First-principles data

Calculations on Sc on Al's site next to Y on Al's site in wurtzite AlN in P63mc (charge 0) with DFT (r2SCAN) yield a net Bader charge of one nitrogen atom located 1.4 Å from the centre of the defect of -2.12 e, a net Bader charge of one nitrogen atom located 2.0 Å from the centre of the defect of -2.27 e, a mean Bader charge on 2 N atoms at 2.7 Å from the defect centre of -2.27 e, a net Bader charge of one aluminum atom located 2.8 Å from the centre of the defect of 2.40 e, a mean Bader charge on 2 N atoms at 3.1 Å from the defect centre of -2.25 e and a net Bader charge of one nitrogen atom located 3.6 Å from the centre of the defect of -2.29 e.

With r2SCAN on r2SCAN+rVV10 geometries, we obtain for an N atom (in C11H24HfN3; bonded to 2 C and Hf; N-C 1.45 Å, N-Hf 2.03 Å) of reacted HfCp(NMe2)3 (turned into C11H24HfN3 (with H from the slab, on O)) on β-Si3N4(0001) with 6.0 OH and 6.0 NH per nm² (coverage 0.67 per nm²) (remark: the surface is metastable, as it has a lower form; other products may be lower) a ground-state Bader charge of N of -1.27 e, a Bader charge on core-ionised N, counting the hole's positive charge of -1.19 e and a screening electrons gained by the adsorbate with the core hole (Bader count, which overstates charge transfer) of 0.10.

Calculations on a sulfur-on-nitrogen substitution paired with a boron-on-gallium substitution in Ga1 N1 (charge +1, atom: N with 1 B at 1.59 Å and 3 Ga at 1.99 to 2.03 Å, 1.6 Å from the defect) with DFT (r2SCAN) yield a ground-state Bader charge of N of -1.77 e and a Δq_Bader(N) relative to the pristine bulk of -0.16 e.

Calculations on a surface N atom (bonded to 2 H, O and Hf; donating an H bond to O; 0.1 Å above the adsorbate-free surface's top heavy atom) beside reacted XeF2 (split into Xe (with no bond to the surface) and 2 × F (on Hf)) on aminated m-HfO2(001) (3.8 μ-NH2 nm⁻², 3.8 μ-OH nm⁻²) (coverage 0.95 per nm²) with r2SCAN on r2SCAN+rVV10 geometries (remark: the surface is metastable, as it has a lower form; other products may be lower) yield a ground-state Bader charge of N of -0.76 e.

With r2SCAN on r2SCAN+rVV10 geometries, we obtain for a surface N atom (bonded to 5 Ti, and to Ta of the adsorbate; level with the adsorbate-free surface's top heavy atom) beside the adsorbed product of the step TaCl5 → TaCl4* + Cl* on TiN(100) (clean surface) (coverage 0.86 per nm²) (remark: the product may have lower forms) a ground-state Bader charge of N of -1.82 e and a Bader charge on core-ionised N, counting the hole's positive charge of -1.53 e.